Computed values

| Compound | Space group | Theory | Vibrational free energy at 50 K [meV/atom] | Vibrational free energy at 100 K [meV/atom] | Vibrational free energy at 200 K [meV/atom] | Vibrational free energy at 298 K [meV/atom] | Vibrational free energy at 600 K [meV/atom] | Vibrational free energy at 1000 K [meV/atom] |
|---|---|---|---|---|---|---|---|---|
| Rb$_{2}$NaRhCl$_{6}$ | No. 164 | r2SCAN+rVV10 | 28 | 23 | 0.0 | -33 | -180 | -433 |